First-principles data

r²SCAN gives Ru$_2$RhGa$_3$ (Cmmm) a free-carrier plasma frequency of 5.97 eV, a Fermi velocity v$_F$ (rms) of 5.83 ×10⁵ m/s, a ρ$_0$ × λ of 9.82 ×10⁻¹⁶ Ω m², a minimum plasma frequency of 5.46 eV, a highest plasma frequency ω$_p$ in any direction of 6.33 eV and a product of resistivity and electron mean free path along the most favourable axis of 8.28 ×10⁻¹⁶ Ω m².
r2SCAN+rVV10 predicts that Ba4SbBr3 (P2/c) has a free-carrier plasma frequency of 2.93 eV, a Fermi velocity v$_F$ (rms) of 5.16 ×10⁵ m/s, a ρ$_0$ × λ of 30.9 ×10⁻¹⁶ Ω m², a minimum plasma frequency of 2.55 eV, a highest plasma frequency ω$_p$ in any direction of 3.31 eV and a product of resistivity and electron mean free path along the most favourable axis of 25.3 ×10⁻¹⁶ Ω m².
r2SCAN+rVV10 gives Ag5Au2Te4 (C2/m) a free-carrier plasma frequency of 2.03 eV, a Fermi velocity v$_F$ (rms) of 3.88 ×10⁵ m/s, a ρ$_0$ × λ of 49.5 ×10⁻¹⁶ Ω m², a minimum plasma frequency of 0.83 eV, a highest plasma frequency ω$_p$ in any direction of 2.97 eV and a product of resistivity and electron mean free path along the most favourable axis of 24.5 ×10⁻¹⁶ Ω m².
r²SCAN predicts that Ca$_3$LaIr$_8$ (P3m1) has a free-carrier plasma frequency of 3.69 eV, a Fermi velocity v$_F$ (rms) of 4.02 ×10⁵ m/s, a ρ$_0$ × λ of 15.1 ×10⁻¹⁶ Ω m², a minimum plasma frequency of 3.50 eV, a highest plasma frequency ω$_p$ in any direction of 4.04 eV and a product of resistivity and electron mean free path along the most favourable axis of 13.4 ×10⁻¹⁶ Ω m².
r²SCAN predicts that Ba$_4$Sr$_3$Au (P4/mmm) has a free-carrier plasma frequency of 2.12 eV, a Fermi velocity v$_F$ (rms) of 3.48 ×10⁵ m/s, a ρ$_0$ × λ of 42.8 ×10⁻¹⁶ Ω m², a minimum plasma frequency of 0.94 eV, a highest plasma frequency ω$_p$ in any direction of 2.50 eV and a product of resistivity and electron mean free path along the most favourable axis of 31.0 ×10⁻¹⁶ Ω m².
r²SCAN predicts that Sr2Rh12Ge7 (P-6) has a free-carrier plasma frequency of 1.98 eV, a Fermi velocity v$_F$ (rms) of 2.20 ×10⁵ m/s, a ρ$_0$ × λ of 30.1 ×10⁻¹⁶ Ω m², a minimum plasma frequency of 1.72 eV, a highest plasma frequency ω$_p$ in any direction of 2.41 eV and a product of resistivity and electron mean free path along the most favourable axis of 19.2 ×10⁻¹⁶ Ω m².
r²SCAN predicts that La$_2$Ni$_3$ZnSn$_4$ (P$\bar{4}$m2) has a free-carrier plasma frequency of 4.32 eV, a Fermi velocity v$_F$ (rms) of 5.66 ×10⁵ m/s, a ρ$_0$ × λ of 15.8 ×10⁻¹⁶ Ω m², a minimum plasma frequency of 3.40 eV, a highest plasma frequency ω$_p$ in any direction of 4.72 eV and a product of resistivity and electron mean free path along the most favourable axis of 13.1 ×10⁻¹⁶ Ω m².
r²SCAN gives ScMg$_2$Cu (I4/mmm) a free-carrier plasma frequency of 4.71 eV, a Fermi velocity v$_F$ (rms) of 4.82 ×10⁵ m/s, a ρ$_0$ × λ of 11.3 ×10⁻¹⁶ Ω m², a minimum plasma frequency of 4.65 eV, a highest plasma frequency ω$_p$ in any direction of 4.75 eV and a product of resistivity and electron mean free path along the most favourable axis of 11.2 ×10⁻¹⁶ Ω m².
r2SCAN+rVV10 gives TlCu$_3$Te$_3$ (R$\bar{3}$) a free-carrier plasma frequency of 2.76 eV, a Fermi velocity v$_F$ (rms) of 3.45 ×10⁵ m/s, a ρ$_0$ × λ of 24.6 ×10⁻¹⁶ Ω m², a minimum plasma frequency of 1.79 eV, a highest plasma frequency ω$_p$ in any direction of 3.13 eV and a product of resistivity and electron mean free path along the most favourable axis of 20.0 ×10⁻¹⁶ Ω m².
r²SCAN gives CaAgAu$_2$Zn$_2$ (P$\bar{3}$m1) a free-carrier plasma frequency of 6.12 eV, a Fermi velocity v$_F$ (rms) of 9.17 ×10⁵ m/s, a ρ$_0$ × λ of 12.8 ×10⁻¹⁶ Ω m², a minimum plasma frequency of 4.64 eV, a highest plasma frequency ω$_p$ in any direction of 6.74 eV and a product of resistivity and electron mean free path along the most favourable axis of 10.8 ×10⁻¹⁶ Ω m².
r2SCAN+rVV10 predicts that Y3Te2S (P-3m1) has a free-carrier plasma frequency of 3.89 eV, a Fermi velocity v$_F$ (rms) of 4.67 ×10⁵ m/s, a ρ$_0$ × λ of 16.3 ×10⁻¹⁶ Ω m², a minimum plasma frequency of 3.52 eV, a highest plasma frequency ω$_p$ in any direction of 4.06 eV and a product of resistivity and electron mean free path along the most favourable axis of 15.1 ×10⁻¹⁶ Ω m².
r²SCAN predicts that UCo2 (Fd-3m) has a free-carrier plasma frequency of 3.07 eV, a Fermi velocity v$_F$ (rms) of 2.39 ×10⁵ m/s, a ρ$_0$ × λ of 14.3 ×10⁻¹⁶ Ω m² and a current spin polarization of -44 %.
r²SCAN predicts that SrPd$_3$Si (Imma) has a free-carrier plasma frequency of 3.86 eV, a Fermi velocity v$_F$ (rms) of 5.42 ×10⁵ m/s, a ρ$_0$ × λ of 19.0 ×10⁻¹⁶ Ω m², a minimum plasma frequency of 3.42 eV, a highest plasma frequency ω$_p$ in any direction of 4.07 eV and a product of resistivity and electron mean free path along the most favourable axis of 16.6 ×10⁻¹⁶ Ω m².
r2SCAN+rVV10 predicts that ThTe$_2$Cl$_2$ (C2/m) has a free-carrier plasma frequency of 3.15 eV, a Fermi velocity v$_F$ (rms) of 7.93 ×10⁵ m/s, a ρ$_0$ × λ of 44.3 ×10⁻¹⁶ Ω m², a minimum plasma frequency of 0.08 eV, a highest plasma frequency ω$_p$ in any direction of 4.97 eV and a product of resistivity and electron mean free path along the most favourable axis of 20.7 ×10⁻¹⁶ Ω m².
r²SCAN predicts that MgNi6Al8 (R-3) has a free-carrier plasma frequency of 4.88 eV, a Fermi velocity v$_F$ (rms) of 6.66 ×10⁵ m/s, a ρ$_0$ × λ of 14.6 ×10⁻¹⁶ Ω m², a minimum plasma frequency of 4.33 eV, a highest plasma frequency ω$_p$ in any direction of 5.13 eV and a product of resistivity and electron mean free path along the most favourable axis of 13.4 ×10⁻¹⁶ Ω m².
r²SCAN gives La4Pd12As (Im-3m) a free-carrier plasma frequency of 2.99 eV, a Fermi velocity v$_F$ (rms) of 5.51 ×10⁵ m/s and a ρ$_0$ × λ of 31.4 ×10⁻¹⁶ Ω m².